Compound & Functional & Remark & log10 of an upper bound on the high-pressure rate constant in s⁻¹ at 200 °C & log10 of an upper bound on the high-pressure rate constant in s⁻¹ at 300 °C & log10 of an upper bound on the high-pressure rate constant in s⁻¹ at 400 °C \\
\hline
gas-phase reaction InMe2I → InMeI + Me & a collision-limit estimate on PBE0-D3(BJ) & not checked against measurements & -9.0 & -4.3 & -0.9 \\
gas-phase reaction AlBr3(NHMe2) → AlBr3 + HNMe2 & a collision-limit estimate on CCSD(T)//PBE0-D3(BJ) & not checked against measurements & -1.2 & 2.3 & 4.7 \\